Calculated properties

cubic AuGa2 [Fm-3m, No. 225], (111) face
functional: PBE
surface energy: 0.59 J/m2

LaIrGaSnSi [P4/nmm], (001) surface
functional: r2SCAN
surface energy: 1.00 J/m2

cubic ThNiSb [F-43m, No. 216], (100) face, spin-restricted
functional: r2SCAN
surface energy: 0.96 J/m2

orthorhombic Ir4Cd2B3 [Amm2, No. 38], (001) face
functional: r²SCAN+rVV10
surface energy: 0.93 J/m2

NaCl-type InSe, (111) face
functional: r2SCAN
surface energy: 0.11 J/m2

tetragonal NaThHf2Pd5 [P4/nmm, No. 129], (001) face
functional: r²SCAN+rVV10
surface energy: 0.25 J/m2

orthorhombic CsTlF2 [Pmmn, No. 59], (011) face
functional: r²SCAN+rVV10
surface energy: 0.22 J/m2

tetragonal Pd4P [P-421c, No. 114], (210) face
functional: r2SCAN
surface energy: 1.44 J/m2

LaPt3 [Pm-3m], (221) surface, another cut
functional: PBE
surface energy: 1.28 J/m2

LiGa2Te4 [P-3m1], (0001) surface
functional: r2SCAN
surface energy: 0.03 J/m2

tetragonal Hf2Bi [P4/nmm, No. 129], (001) face
functional: r²SCAN+rVV10
surface energy: 0.39 J/m2

tetragonal MoN2 [I-42d, No. 122], (101) face, alt. termination
functional: r²SCAN+rVV10
remark: may be polar
surface energy: 1.47 J/m2

triclinic TaSbO5 [P-1, No. 2], (011) face
functional: r2SCAN
surface energy: 1.23 J/m2

B2 LaAg, (111) face
functional: r2SCAN
surface energy: 0.92 J/m2

hexagonal SrRh2 [P63/mmc, No. 194], (10-10) face
functional: r2SCAN
surface energy: 1.17 J/m2

HfNF [P21/m], (001) surface
functional: r2SCAN
surface energy: 0.58 J/m2